Relaxed structures from a DFT study of an N vacancy near the interface of Si3N4 on GaN(1-100)

They can include metastable forms and reference structures, such as a clean host or a free molecule. Learned potentials proposed many of the starting structures, and made any amorphous part.

A periodic cell (Ga80H18N149Si50, charge +1), relaxed in r2SCAN:
297
Lattice="12.7344 0 0 0 10.3688 0 -0.7444 -0.0573 24.4299" pbc="T T T"
Ga 4.671 2.401 0.467
Ga 7.763 2.613 0.484
N 4.524 4.441 0.544
N 1.233 4.559 0.597
N 10.866 9.771 0.625
Ga 1.466 2.461 0.691
N 7.666 4.635 0.708
N 10.821 4.58 0.726
N 1.428 9.687 0.679
Ga 10.906 2.566 0.761
N 4.719 9.686 0.845
Ga 1.311 7.75 0.868
Ga 4.524 7.748 0.93
Ga 10.867 7.786 0.851
Ga 7.699 7.761 0.97
N 7.77 9.696 0.976
Ga 12.537 0.009 1.549
N 3.095 1.946 1.628
N 6.237 2.001 1.592
N 9.294 1.999 1.63
N 12.55 1.971 1.626
Ga 2.929 5.153 1.564
Ga 9.364 0.047 1.732
Ga 6.082 5.141 1.706
Ga 9.254 5.203 1.749
Ga 12.437 5.217 1.69
Ga 3.028 10.355 1.664
Ga 6.204 0.064 1.79
N 2.9 7.089 1.775
N 6.093 7.08 1.827
N 9.312 7.138 1.82
N 12.437 7.152 1.797
N 2.949 4.53 3.424
N 12.522 9.746 3.429
Ga 3.022 2.579 3.471
Ga 6.174 2.584 3.472
Ga 9.316 2.591 3.508
Ga 12.539 2.579 3.493
N 6.121 4.525 3.519
N 9.305 4.537 3.542
N 12.494 4.533 3.492
N 2.981 9.712 3.49
N 9.364 9.743 3.541
Ga 2.936 7.75 3.582
Ga 6.123 7.769 3.619
Ga 9.327 7.784 3.622
Ga 12.489 7.787 3.594
N 6.165 9.73 3.583
Ga 1.379 -0.005 4.395
Ga 10.963 0.006 4.435
N 1.408 1.95 4.397
N 4.59 1.946 4.423
N 7.745 1.951 4.439
N 10.936 1.958 4.412
Ga 1.369 5.169 4.414
Ga 4.524 5.171 4.434
Ga 4.555 -0.006 4.455
Ga 7.763 0.001 4.47
Ga 7.712 5.18 4.47
Ga 10.913 5.175 4.464
N 1.346 7.121 4.482
N 4.525 7.12 4.498
N 7.724 7.13 4.503
N 10.911 7.126 4.511
N 1.38 9.715 6.235
Ga 1.396 2.574 6.26
Ga 4.578 2.583 6.276
Ga 7.747 2.582 6.293
Ga 10.939 2.572 6.28
N 1.383 4.527 6.255
N 4.552 4.533 6.27
N 7.728 4.53 6.292
N 10.918 4.523 6.291
Ga 1.365 7.757 6.309
Ga 4.547 7.765 6.325
Ga 7.731 7.763 6.333
Ga 10.914 7.757 6.336
N 4.553 9.72 6.276
N 7.76 9.716 6.28
N 10.957 9.715 6.264
Ga 2.958 -0.012 7.185
Ga 6.158 -0.005 7.171
N -0.192 1.93 7.197
N 2.982 1.943 7.195
N 9.348 1.935 7.203
N 6.159 1.95 7.222
Ga -0.21 5.15 7.202
Ga 2.969 5.167 7.211
Ga 6.141 5.172 7.226
Ga 9.319 5.156 7.229
N 2.954 7.119 7.222
N 6.138 7.125 7.239
N 9.315 7.107 7.237
N 12.511 7.104 7.218
Ga -0.189 10.345 7.196
Ga 9.358 10.35 7.178
Ga 2.995 2.589 9.042
N -0.2 4.492 9.035
Ga -0.235 7.731 9.046
Ga 2.962 7.761 9.049
N -0.171 9.686 9.028
N 2.972 9.716 9.014
N 6.165 9.729 8.978
N 9.354 9.685 8.984
Ga -0.182 2.541 9.059
Ga 6.174 2.598 9.077
Ga 9.354 2.558 9.06
N 2.994 4.537 9.053
N 6.156 4.541 9.062
N 9.304 4.506 9.064
Ga 9.295 7.731 9.076
Ga 6.146 7.775 9.075
Ga 4.58 0.035 9.875
Ga 7.768 -0.015 9.879
N 10.899 7.049 9.939
N 1.361 7.094 9.944
Ga 10.944 10.292 9.91
N 1.43 1.91 9.992
N 7.772 1.948 10.006
N 10.957 1.878 9.973
N 4.567 1.993 10.012
Ga 1.389 5.136 9.965
Ga 10.92 5.098 9.954
Ga 4.588 5.18 10.017
Ga 7.722 5.159 10.047
N 4.546 7.131 9.98
N 7.706 7.109 10.039
Ga 1.409 10.325 9.996
N 7.774 9.683 11.645
N 4.634 9.776 11.645
Ga 1.312 7.732 11.749
N 10.96 9.583 11.688
Ga 1.476 2.522 11.833
Ga 10.989 2.455 11.83
N 10.914 4.398 11.758
N 1.423 4.468 11.788
Ga 10.844 7.641 11.763
Ga 4.507 7.82 11.782
Ga 7.816 2.596 11.869
Ga 4.588 2.674 11.869
N 7.677 4.548 11.911
N 4.627 4.621 11.884
Ga 7.668 7.76 11.899
N 1.452 9.687 11.856
Ga 6.242 0.05 12.55
N -0.288 6.963 12.636
Ga 9.376 10.144 12.622
N -0.078 1.836 12.743
N 6.19 1.97 12.656
Ga -0.219 4.96 12.708
N 2.872 7.102 12.705
Ga -0.214 10.235 12.741
N 9.4 1.732 12.801
Ga 9.349 4.956 12.799
Ga 2.961 5.167 12.767
N 9.284 6.939 12.779
Ga 3.158 10.329 12.765
N 6.018 7.368 12.943
N 3.059 1.924 12.965
Ga 6.142 5.3 13.042
H 6.176 2.149 13.663
H 11.998 9.858 14.13
Si 2.696 7.98 14.231
N 3.865 9.167 14.155
N 8.995 9.204 14.217
N -0.297 4.018 14.34
Si -0.281 7.421 14.303
Si -0.08 2.359 14.448
N 9.316 3.877 14.389
N 3.193 4.34 14.418
Si 5.479 8.554 14.365
N 6.394 9.973 14.379
Si 9.608 2.186 14.52
Si 9.3 7.544 14.456
Si 2.952 2.65 14.626
N 1.084 8.434 14.637
N 6.048 4.995 14.997
N 10.901 7.5 14.98
N 11.197 1.759 15.133
Si 7.901 10.046 15.189
N 1.443 2.115 15.368
N 0.302 6.26 15.401
H 11.201 0.827 15.534
Si 4.507 4.412 15.521
N 8.453 6.318 15.522
N 8.612 1.229 15.652
N 2.915 7.118 15.679
N 4.323 2.634 15.783
Si -0.35 4.801 15.832
N 5.607 7.574 15.771
Si 9.202 4.672 15.875
Si 6.787 6.296 16.043
H 10.957 7.25 15.96
Si 1.31 7.388 16.083
H 7.355 3.508 16.524
N 10.804 4.803 16.538
N 7.717 9.052 16.549
Si 4.223 7.097 16.693
H 6.747 8.78 16.682
N 2.306 0.066 16.876
N 8.291 3.552 16.928
N 4.292 5.354 16.993
Si 1.678 1.711 17.086
H 1.599 4.865 17.101
N 0.66 4.493 17.21
Si 8.684 1.869 17.324
Si 4.48 2.211 17.442
N 0.867 7.939 17.587
H 9.939 9.765 17.617
N 12.107 9.896 17.733
Si 1.103 9.65 17.779
N 6.627 6.239 17.93
Si 8.555 9.456 17.949
N 4.835 0.573 18.025
N 2.898 2.477 18.095
Si 10.912 5.295 18.146
N 3.875 8.077 18.093
Si 3.489 9.814 18.094
N 0.285 1.974 18.192
N 5.639 3.277 18.246
N 7.775 0.653 18.337
N 10.135 2.062 18.35
Si 5.38 5.08 18.27
N 10.964 6.993 18.286
Si 12.112 8.204 18.403
Si 11.605 0.957 18.616
Si 0.409 3.668 18.678
H 2.35 6.164 18.758
N 8.494 8.048 18.931
Si 6.243 0.26 19.05
N 9.397 5.114 19.029
N 2.112 9.793 19.223
N 11.638 4.171 19.291
Si 6.902 7.491 19.282
Si 9.596 6.841 19.374
Si 3.385 6.964 19.39
N 6.082 8.989 19.438
Si 10.021 3.483 19.465
N 4.731 5.843 19.733
Si 2.803 2.871 19.792
N 1.643 4.174 19.811
Si 5.806 2.767 19.913
H 7.543 4.338 19.879
N -0.215 8.489 20.029
H 5.386 8.915 20.176
H 2.151 0.788 20.458
N 6.021 1.173 20.52
H -0.607 2.182 20.538
N 4.317 3.262 20.511
Si 1.429 8.874 20.492
N 6.992 3.818 20.567
N 2.092 1.73 20.823
N 2.678 7.7 20.817
H 11.181 6.942 20.938
Si 11.912 9.946 20.932
N 10.161 7.049 20.952
N 6.982 7.213 21.015
N 9.515 2.94 21.062
Si 4.698 4.804 21.128
H 7.097 6.255 21.313
Si 1.684 4.872 21.379
N 12.074 1.861 21.498
H 11.284 4.767 21.782
N 0.73 9.846 21.755
Si 7.98 3.272 21.9
N 3.247 5.139 21.916
Si 1.004 2.05 22.068
Si 10.715 2.574 22.212
Si 5.856 1.015 22.304
N 0.968 6.183 22.335
Si 9.867 8.037 22.291
N 10.885 9.474 22.256
N 1.071 3.695 22.434
Si 6.957 8.293 22.447
Si 2.503 7.363 22.525
N 11.234 4.384 22.74
N 5.522 4.872 22.685
N 8.512 9.113 22.686
N 5.717 9.579 22.652
N 7.088 2.13 22.924
N 8.375 4.687 22.854
N 2.638 9.102 23.123
N 4.407 1.24 23.314
Si 0.276 4.868 23.322
Si 1.195 10.031 23.399
Si 9.822 10.262 23.35
N 10.096 1.628 23.468
Si 4.008 5.245 23.453
Si 9.869 5.235 23.544
Si 6.919 5.372 23.539
Si 4.141 9.901 23.513
N 1.09 1.347 23.589
N 10.116 6.907 23.585
N 3.629 6.859 23.701
N 6.891 7.064 23.658
H 0.273 7.312 23.859
H 6.967 9.89 24.42

A periodic cell (Ga80H18N149Si50, charge +3), relaxed in r2SCAN:
297
Lattice="12.7344 0 0 0 10.3688 0 -0.7444 -0.0573 24.4299" pbc="T T T"
H 7.73 9.916 0.021
Ga 4.705 2.371 0.495
Ga 7.774 2.571 0.497
N 1.238 4.468 0.535
N 4.537 4.394 0.577
Ga 1.493 2.406 0.688
N 10.814 4.479 0.745
N 7.662 4.591 0.695
N 1.498 9.675 0.734
N 10.859 9.683 0.729
Ga 10.906 2.482 0.777
Ga 1.427 7.746 0.901
Ga 4.569 7.701 0.914
Ga 10.892 7.694 0.882
N 4.783 9.65 0.887
Ga 7.725 7.708 0.978
N 7.798 9.641 1
N 3.118 1.908 1.631
N 9.297 1.941 1.647
N 12.57 1.912 1.607
N 6.264 1.959 1.612
Ga 2.95 5.103 1.569
Ga 12.562 10.329 1.583
Ga 6.095 5.099 1.72
Ga 12.464 5.134 1.662
N 12.538 7.088 1.706
Ga 3.11 10.33 1.735
Ga 6.253 0.028 1.841
Ga 9.363 -0.003 1.802
Ga 9.248 5.14 1.761
N 2.958 7.039 1.798
N 6.12 7.035 1.829
N 9.336 7.072 1.829
N 2.965 4.492 3.421
N 12.554 9.691 3.434
Ga 3.044 2.546 3.479
Ga 12.561 2.537 3.486
Ga 6.199 2.552 3.49
Ga 9.335 2.55 3.522
N 6.143 4.489 3.528
N 9.32 4.492 3.549
N 12.52 4.494 3.469
N 3.018 9.671 3.526
Ga 2.978 7.71 3.606
Ga 6.15 7.732 3.627
Ga 9.348 7.738 3.633
Ga 12.537 7.735 3.562
N 6.197 9.69 3.617
N 9.381 9.693 3.586
N 1.427 1.913 4.387
N 4.611 1.914 4.423
N 7.768 1.914 4.449
N 10.964 1.917 4.403
Ga 1.39 5.134 4.409
Ga 4.547 5.138 4.437
Ga 1.406 10.329 4.408
Ga 10.993 10.333 4.446
Ga 7.732 5.147 4.479
Ga 10.937 5.136 4.452
N 1.375 7.085 4.473
N 4.559 7.084 4.508
N 7.75 7.093 4.508
N 10.958 7.088 4.478
Ga 4.59 10.334 4.484
Ga 7.788 10.337 4.506
N 1.404 4.503 6.246
N 1.403 9.691 6.239
Ga 10.965 2.549 6.272
Ga 1.417 2.551 6.252
Ga 4.6 2.562 6.274
Ga 7.774 2.561 6.294
N 4.571 4.511 6.268
N 7.752 4.507 6.296
N 10.944 4.499 6.278
Ga 1.387 7.735 6.304
Ga 4.572 7.743 6.332
Ga 7.755 7.74 6.338
Ga 10.947 7.731 6.318
N 4.577 9.695 6.294
N 7.786 9.69 6.305
N 10.985 9.686 6.268
N -0.169 1.912 7.187
N 3.002 1.926 7.184
N 6.184 1.932 7.21
N 9.377 1.917 7.195
Ga -0.187 5.133 7.19
Ga 9.346 5.14 7.22
Ga 2.988 5.152 7.201
Ga 6.162 5.157 7.215
N -0.198 7.085 7.212
N 2.974 7.103 7.218
N 6.161 7.107 7.239
N 9.349 7.09 7.226
Ga -0.165 10.328 7.195
Ga 2.979 10.341 7.185
Ga 6.182 10.348 7.178
Ga 9.389 10.331 7.182
Ga -0.158 2.539 9.039
Ga 3.018 2.587 9.021
Ga 9.38 2.556 9.043
N -0.178 4.49 9.026
N 3.012 4.535 9.046
N 6.175 4.537 9.047
Ga -0.213 7.729 9.035
Ga 2.98 7.761 9.04
N -0.15 9.681 9.026
N 2.99 9.713 9.014
N 6.187 9.723 8.982
N 9.382 9.68 8.991
Ga 6.202 2.595 9.051
N 9.331 4.504 9.06
Ga 9.32 7.729 9.064
Ga 6.163 7.774 9.066
Ga 4.601 0.035 9.86
Ga 7.79 -0.012 9.867
Ga 1.409 5.144 9.947
Ga 10.946 5.106 9.937
N 1.381 7.101 9.947
N 10.924 7.054 9.937
Ga 10.972 10.293 9.907
N 1.452 1.915 9.972
N 10.983 1.88 9.957
N 4.597 1.994 9.976
N 7.798 1.951 9.986
Ga 4.61 5.19 9.99
Ga 7.736 5.165 10.018
N 4.561 7.137 9.978
N 7.724 7.113 10.025
Ga 1.427 10.331 9.982
N 7.79 9.697 11.639
N 4.65 9.784 11.635
Ga 1.329 7.758 11.742
N 10.993 9.598 11.699
Ga 1.508 2.546 11.793
Ga 11.007 2.478 11.792
Ga 7.836 2.614 11.835
Ga 4.639 2.697 11.804
N 10.942 4.42 11.757
N 1.444 4.488 11.78
Ga 10.866 7.659 11.751
Ga 4.515 7.834 11.774
N 4.652 4.645 11.859
N 7.683 4.568 11.883
Ga 7.663 7.778 11.87
N 1.459 9.718 11.854
Ga 6.255 0.067 12.53
N 6.22 1.987 12.628
N -0.265 6.962 12.642
Ga 9.393 10.165 12.601
Ga 3.175 -0.014 12.73
N -0.062 1.913 12.726
Ga -0.189 4.979 12.686
Ga 9.354 4.99 12.739
Ga 2.99 5.204 12.725
N 9.287 6.969 12.749
N 2.873 7.133 12.733
Ga -0.193 10.288 12.742
N 9.43 1.753 12.764
N 3.126 1.96 12.875
Ga 6.149 5.33 13.02
N 6.017 7.395 12.95
H 6.199 2.177 13.632
Si 2.671 8.029 14.246
N 3.839 9.217 14.155
N 8.996 9.254 14.212
H 12.003 10.01 14.151
N 9.264 3.909 14.325
Si -0.28 7.444 14.289
Si -0.055 2.427 14.415
N -0.26 4.104 14.408
N 3.224 4.393 14.381
Si 9.273 7.588 14.403
Si 5.447 8.592 14.361
N 6.373 9.998 14.367
Si 9.594 2.235 14.461
Si 3.04 2.695 14.498
N 1.04 8.514 14.597
N 10.887 7.55 14.912
N 6.032 5.056 14.994
N 11.2 1.838 15.128
N 1.542 2.148 15.183
Si 7.878 10.08 15.157
H 11.201 0.84 15.335
Si 4.5 4.468 15.513
N 0.283 6.385 15.542
N 8.372 6.397 15.464
N 8.55 1.296 15.566
N 4.352 2.67 15.742
Si 9.043 4.742 15.768
Si 12.226 4.969 15.808
N 2.826 7.293 15.784
N 5.546 7.637 15.798
H 10.927 7.569 15.924
Si 6.724 6.364 16.03
Si 1.223 7.643 16.134
N 10.626 4.976 16.405
H 7.179 3.694 16.482
N 7.717 9.09 16.538
Si 4.171 7.157 16.733
H 6.739 8.844 16.682
N 2.285 0.175 16.935
Si 1.828 1.865 16.867
N 8.126 3.676 16.858
N 4.277 5.413 16.986
Si 8.498 1.972 17.185
Si 4.514 2.254 17.409
N 0.388 2.404 17.628
N 0.616 8.318 17.553
H 9.935 9.813 17.648
N -0.051 5.09 17.763
Si 10.991 5.632 17.891
H 0.639 5.825 17.94
Si 8.536 9.511 17.942
Si 1.049 9.954 17.921
N 4.813 0.61 18.026
N 2.937 2.579 18.02
N 6.601 6.277 17.988
N 12.078 0.046 18.054
Si 11.617 1.722 18.14
N 9.966 2.227 18.084
Si 3.475 9.843 18.116
N 5.641 3.319 18.238
N 10.885 7.299 18.239
N 3.833 8.107 18.165
N 7.728 0.721 18.282
Si 5.329 5.118 18.293
Si 11.915 8.62 18.444
H 2.238 6.279 18.686
Si 0.364 3.71 18.766
Si 6.224 0.294 19.041
N 8.481 8.107 18.983
N 9.887 5.136 19.114
Si 6.89 7.534 19.297
N 2.12 9.818 19.295
Si 10.051 3.395 19.443
Si 9.648 6.944 19.413
Si 3.296 6.967 19.435
N 6.071 9.029 19.428
N 11.732 3.031 19.516
Si 2.774 2.887 19.72
N 1.653 4.237 19.759
N 4.586 5.798 19.768
Si 5.792 2.772 19.894
H 7.479 4.388 19.898
N -0.347 8.797 20.084
H 5.396 8.964 20.186
H 2.17 0.783 20.363
N 6.034 1.186 20.52
H 11.965 1.791 20.511
N 4.276 3.196 20.477
Si 1.396 8.877 20.526
N 6.965 3.817 20.564
N 1.933 1.726 20.662
N 2.509 7.609 20.874
N 9.441 2.811 21.01
N 10.158 7.067 20.995
N 6.93 7.206 21.012
H 11.09 6.668 21.106
Si 4.567 4.729 21.157
H 6.764 6.254 21.297
Si 1.579 4.787 21.393
Si 11.986 9.823 21.427
N 11.928 1.324 21.459
H 11.166 4.553 21.779
Si 7.94 3.227 21.882
Si 0.926 1.91 21.997
N 3.122 4.886 22.008
N 0.82 9.643 21.961
Si 10.616 2.337 22.166
N 0.771 3.547 22.23
Si 5.874 1.01 22.306
N 0.79 6.037 22.317
Si 9.844 7.917 22.408
Si 6.941 8.255 22.462
N 10.916 9.288 22.556
N 11.113 4.165 22.728
N 5.456 4.861 22.671
Si 2.329 7.416 22.667
N 8.518 9.027 22.727
N 5.769 9.581 22.669
N 8.331 4.632 22.835
N 7.09 2.106 22.927
N 2.787 9.13 23.155
N 4.443 1.237 23.333
Si 0.14 4.703 23.271
N 10.021 1.493 23.489
Si 3.937 5.179 23.474
Si 6.876 5.326 23.526
Si 1.364 10.016 23.529
Si 9.761 10.138 23.492
N 1.147 1.326 23.556
Si 9.812 5.088 23.571
N 10.12 6.751 23.627
Si 4.243 9.903 23.565
N 3.524 6.781 23.699
N 6.862 7.02 23.657
H 0.961 7.546 23.759

A periodic cell (Ga80H18N149Si50, net moment 1 μB), relaxed in r2SCAN:
297
Lattice="12.7344 0 0 0 10.3688 0 -0.7444 -0.0573 24.4299" pbc="T T T"
Ga 4.672 2.399 0.446
Ga 7.785 2.553 0.452
N 4.538 4.452 0.505
Ga 10.931 2.403 0.569
N 1.407 9.588 0.617
Ga 1.451 2.502 0.663
N 1.271 4.54 0.66
N 7.676 4.571 0.674
N 10.819 9.643 0.748
N 10.814 4.411 0.766
N 4.718 9.662 0.83
Ga 1.252 7.661 0.9
Ga 4.527 7.721 0.902
Ga 7.7 7.678 0.955
Ga 10.818 7.677 0.96
N 7.757 9.619 0.978
Ga 12.526 10.304 1.548
N 3.087 1.907 1.594
N 9.319 1.916 1.563
N 12.542 1.888 1.574
N 6.241 1.96 1.564
Ga 2.929 5.111 1.565
Ga 3.021 10.317 1.643
Ga 6.089 5.098 1.673
Ga 9.257 5.101 1.746
Ga 12.434 5.108 1.699
N 2.893 7.061 1.737
Ga 6.203 0.022 1.786
N 6.078 7.036 1.812
Ga 9.33 10.35 1.768
N 9.255 7.038 1.888
N 12.408 7.066 1.855
Ga 3.017 2.536 3.446
N 2.96 4.49 3.427
N 12.522 9.688 3.437
Ga 6.175 2.544 3.45
Ga 9.33 2.529 3.459
Ga 12.52 2.513 3.451
N 6.121 4.484 3.497
N 12.488 4.464 3.516
N 2.972 9.672 3.471
N 9.296 4.467 3.553
Ga 2.928 7.709 3.561
Ga 6.115 7.723 3.605
Ga 12.472 7.732 3.628
N 6.157 9.686 3.578
N 9.344 9.682 3.574
Ga 9.297 7.722 3.658
N 1.4 1.907 4.376
N 4.587 1.908 4.409
N 7.75 1.907 4.416
N 10.931 1.9 4.401
Ga 1.367 5.116 4.407
Ga 4.527 5.13 4.422
Ga 1.374 10.324 4.388
Ga 4.547 10.327 4.442
Ga 10.956 10.321 4.434
Ga 7.706 5.129 4.463
Ga 10.904 5.116 4.464
N 1.349 7.073 4.482
N 4.514 7.083 4.485
N 7.693 7.078 4.526
N 10.893 7.07 4.535
Ga 7.749 10.328 4.478
Ga 1.389 2.54 6.241
N 1.378 9.681 6.234
Ga 7.752 2.546 6.272
Ga 10.937 2.533 6.265
Ga 4.574 2.552 6.262
N 1.382 4.492 6.258
N 4.553 4.503 6.269
N 7.725 4.493 6.294
N 10.914 4.482 6.301
Ga 1.364 7.722 6.302
Ga 4.54 7.733 6.311
Ga 7.716 7.729 6.34
Ga 10.905 7.718 6.346
N 4.547 9.689 6.272
N 7.752 9.682 6.292
N 10.953 9.675 6.273
N -0.195 1.9 7.199
N 2.976 1.918 7.194
N 6.161 1.923 7.213
N 9.348 1.905 7.207
Ga -0.212 5.117 7.196
Ga 2.966 5.138 7.202
Ga 6.14 5.143 7.218
Ga 9.315 5.123 7.226
N 2.952 7.091 7.222
N 6.123 7.096 7.245
N 9.303 7.076 7.247
N 12.511 7.072 7.221
Ga -0.192 10.315 7.19
Ga 2.953 10.332 7.177
Ga 6.151 10.338 7.167
Ga 9.355 10.32 7.177
Ga 2.989 2.575 9.036
N -0.202 4.474 9.043
Ga -0.236 7.712 9.039
Ga 2.959 7.747 9.037
N -0.175 9.668 9.034
N 2.966 9.703 9.017
N 6.165 9.713 8.983
N 9.355 9.667 8.995
Ga -0.184 2.524 9.054
Ga 9.359 2.541 9.057
Ga 6.18 2.582 9.059
N 2.991 4.522 9.06
N 6.161 4.525 9.065
N 9.305 4.487 9.076
Ga 9.289 7.713 9.072
Ga 6.138 7.759 9.069
Ga 4.578 0.027 9.861
N 10.894 7.035 9.94
N 1.36 7.082 9.945
Ga 7.769 10.341 9.875
Ga 10.946 10.279 9.913
N 1.422 1.904 10.016
N 7.781 1.935 10.019
N 10.961 1.866 10
N 4.572 1.985 9.999
Ga 1.385 5.122 9.964
Ga 7.723 5.147 10.045
Ga 10.922 5.084 9.952
Ga 4.59 5.176 10.002
N 4.54 7.125 9.983
N 7.698 7.098 10.047
Ga 1.403 10.319 9.989
N 4.634 9.782 11.639
Ga 10.835 7.64 11.748
Ga 1.309 7.741 11.733
N 10.964 9.581 11.705
N 7.782 9.689 11.656
Ga 1.476 2.523 11.85
Ga 10.998 2.462 11.843
Ga 4.604 2.686 11.834
N 10.923 4.4 11.777
N 1.415 4.468 11.809
Ga 4.5 7.827 11.773
Ga 7.822 2.603 11.864
N 7.687 4.55 11.93
N 4.638 4.634 11.876
Ga 7.653 7.761 11.89
N 1.44 9.703 11.865
Ga 6.24 0.058 12.537
N -0.295 6.971 12.621
Ga 9.379 10.135 12.637
N 6.201 1.978 12.652
Ga -0.218 4.971 12.726
Ga 2.971 5.191 12.743
N 2.859 7.123 12.713
Ga 3.16 -0.021 12.75
N -0.094 1.847 12.835
Ga 9.357 4.968 12.796
N 9.275 6.953 12.784
Ga -0.215 10.237 12.759
N 9.464 1.716 12.877
N 3.091 1.946 12.946
N 6.005 7.39 12.95
Ga 6.138 5.32 13.045
H 6.172 2.159 13.657
N 3.846 9.197 14.148
H 11.876 9.925 14.14
Si 2.666 8.021 14.225
N 8.983 9.226 14.249
Si -0.292 7.467 14.267
N 9.353 3.898 14.418
N -0.325 4.052 14.4
N 3.23 4.387 14.397
Si 5.453 8.576 14.358
N 6.373 9.992 14.374
Si -0.011 2.419 14.504
Si 9.288 7.563 14.451
Si 9.566 2.217 14.561
Si 3.023 2.697 14.579
N 1.046 8.528 14.59
N 6.058 5.035 15.012
N 10.895 7.537 14.957
H 11.342 0.678 15.158
Si 7.865 10.056 15.194
N 1.527 2.197 15.316
N 11.318 1.677 15.444
N 0.314 6.349 15.374
Si 4.513 4.466 15.527
N 8.439 6.362 15.524
N 8.57 1.26 15.64
N 2.848 7.217 15.712
N 4.341 2.683 15.787
N 5.569 7.608 15.77
Si 9.189 4.735 15.886
Si -0.339 4.914 15.855
H 10.961 7.308 15.941
Si 6.766 6.346 16.055
Si 1.243 7.536 16.093
H 7.285 3.633 16.415
N 10.799 4.892 16.529
N 7.666 9.096 16.579
Si 4.177 7.159 16.698
H 6.689 8.85 16.714
N 2.281 0.137 16.838
N 8.198 3.626 16.872
Si 1.774 1.811 17.009
N 4.263 5.412 16.983
H 1.606 5.107 17.123
N 0.676 4.72 17.245
Si 8.551 1.949 17.281
Si 11.533 1.425 17.436
Si 4.488 2.265 17.454
N 0.727 8.126 17.56
H 9.901 9.784 17.63
N 12.017 10.13 17.656
Si 1.017 9.836 17.781
N 0.293 2.164 17.874
N 6.611 6.285 17.922
N 4.802 0.613 18.009
Si 8.522 9.496 17.976
N 10.11 2.183 18.089
N 2.907 2.542 18.109
Si 10.906 5.38 18.145
N 3.814 8.14 18.09
Si 3.42 9.88 18.089
N 5.654 3.325 18.229
N 7.74 0.723 18.328
Si 5.354 5.127 18.264
N 10.904 7.085 18.31
Si 11.962 8.399 18.362
Si 0.442 3.764 18.632
H 2.289 6.222 18.789
Si 6.198 0.291 19.035
N 9.399 5.122 19.012
N 8.474 8.099 18.984
N 11.638 4.198 19.191
N 2.028 9.943 19.191
Si 6.87 7.525 19.281
Si 10.054 3.473 19.407
Si 9.55 6.851 19.418
Si 3.338 7.038 19.395
N 6.049 9.019 19.401
N 4.686 5.879 19.706
Si 2.809 2.876 19.844
Si 5.847 2.792 19.902
N 1.606 4.139 19.858
H 7.608 4.324 19.88
N -0.352 8.716 19.977
H 5.358 8.947 20.145
N 6.002 1.179 20.504
N 4.356 3.282 20.474
Si 1.353 9.053 20.471
N 7.067 3.78 20.554
N 2.651 7.864 20.759
N 9.53 2.683 20.894
H 12.064 3.207 20.895
N 2.227 1.804 21.024
N 9.979 6.881 21.036
N 6.872 7.207 20.99
Si 4.704 4.822 21.1
H 10.656 6.141 21.246
N -0.575 2.282 21.296
H 6.992 6.243 21.263
Si 11.722 9.654 21.306
Si 1.683 4.945 21.427
H 2.977 1.334 21.524
Si 10.673 1.506 21.597
N 0.613 9.824 21.83
Si 8.082 3.146 21.853
N 3.274 5.153 21.88
Si 0.96 2.242 22.09
Si 5.883 0.985 22.29
N 1.077 6.354 22.308
H 11.47 3.853 22.39
Si 9.778 7.775 22.446
Si 6.928 8.239 22.442
Si 2.52 7.463 22.467
N 1.081 3.866 22.564
N 5.543 4.854 22.643
N 5.721 9.556 22.645
N 8.514 9 22.654
N 10.999 8.954 22.68
N 8.439 4.537 22.833
N 11.381 4.767 22.819
N 7.132 2.053 22.89
N 2.643 9.183 23.074
N 4.414 1.234 23.275
N 10.148 1.29 23.269
Si 0.264 5.143 23.392
Si 4.031 5.282 23.414
Si 1.185 10.076 23.402
Si 6.974 5.287 23.493
Si 4.159 9.898 23.509
Si 9.827 9.975 23.455
N 1.023 1.389 23.554
Si 9.91 5.086 23.596
N 3.667 6.916 23.629
N 6.883 6.991 23.633
N 9.854 6.743 23.769
H -0.012 6.754 24.084
H 6.974 9.835 24.426
